compound, case, method, remark, log10 of the binding constant at 25 °C
reaction [Ce(H2O)8]³⁺ + NH2OH ⇌ [Ce(NH2OH)(H2O)7]³⁺ + H2O in aqueous solution, "ligand, in any protonation state: hydroxylamine", PBE0-D3(BJ)/SMD//B3LYP-D4 with no outer waters, the same calculation in ωB97M-V/SMD missed its lab check; the method's mean absolute error on like measurements is 8.8 log units, 1.0